Computed values

1. Li₃ScSe₃ (R3̄, No. 148): r2SCAN electron effective mass m* 2.20 m_e
2. CsRbIn₂Cl₄ (P2/m, No. 10): r2SCAN+rVV10 electron effective mass m* 0.53 m_e
3. C₄H₆O₂S₂ (P1̄, No. 2): r2SCAN+rVV10 electron effective mass m* 7.00 m_e
4. CsRbPdF4 (Pmmm): r2SCAN electron effective mass m* 5.40 m_e